{"formula": "TlSe-type In0.5Ga0.5Te", "case": "substitutional Co on the In site (CoIn), substitution level 1/8", "xc": "HSE06", "calculated largest spacing between adjacent energy levels near the Fermi level [eV]": 0.525, "calculated occupied-unoccupied gap [eV]": 0.525, "net spin magnetisation per cell [μ_B]": 2, "largest local magnetic moment (spin contribution) [μ_B]": 1.987}
{"formula": "Sc2CF2", "case": "neutral C vacancy defect (VC) in a sheet, simulation box of 35 atoms", "xc": "HSE06", "calculated largest spacing between adjacent energy levels near the Fermi level [eV]": 1.518, "calculated occupied-unoccupied gap [eV]": 0.000}
{"formula": "Cd2HgSeTe2", "sg": "Cmc2_1", "case": "substitutional Ga on the Cd site (GaCd), Ga doping level: 25%", "xc": "HSE06", "calculated largest spacing between adjacent energy levels near the Fermi level [eV]": 0.520, "calculated occupied-unoccupied gap [eV]": 0.000}
{"formula": "wurtzite-derived BeSiN2", "case": "substitutional Se on the N site (SeN) (site 2 of 2), substitution level 1/32", "xc": "r2SCAN0", "calculated largest spacing between adjacent energy levels near the Fermi level [eV]": 3.435, "calculated occupied-unoccupied gap [eV]": 3.372, "net spin magnetisation per cell [μ_B]": 1, "largest local magnetic moment (spin contribution) [μ_B]": 0.158}
{"formula": "NaZnSeH", "sg": "R-3m", "case": "neutral Na vacancy defect (VNa) (next to 6 Se), simulation box of 32 atoms", "xc": "SOGGA", "calculated largest spacing between adjacent energy levels near the Fermi level [eV]": 2.104, "calculated occupied-unoccupied gap [eV]": 0.000}
{"formula": "Cu4In3AlO8", "sg": "C2/m", "case": "neutral In vacancy defect (VIn) (site 1 of 2), simulation box of 32 atoms", "xc": "r2SCAN+D4", "calculated largest spacing between adjacent energy levels near the Fermi level [eV]": 0.870, "calculated occupied-unoccupied gap [eV]": 0.000}
{"formula": "BiAlO3", "sg": "P4mm", "xc": "RS-DDH", "calculated largest spacing between adjacent energy levels near the Fermi level [eV]": 3.273, "calculated occupied-unoccupied gap [eV]": 3.273}
{"formula": "KTaS5", "sg": "P21/c", "case": "neutral S interstitial, 56-atom cell", "xc": "LDA", "calculated largest spacing between adjacent energy levels near the Fermi level [eV]": 1.327, "calculated occupied-unoccupied gap [eV]": 1.327}